HSEsol gives Ti$_2$HgIBr$_3$ (#8) (remark: doubtful: it includes the strain energy of another functional's geometry) an alloy formation enthalpy from the C2/m parent compounds Ti$_2$HgBr$_4$ and Ti$_2$HgI$_4$ of 6.153 meV/atom.